First-principles data

LaVI5O16 [P21/c], on the r2SCAN structure by r2SCAN0 -> computed band gap 4.86 eV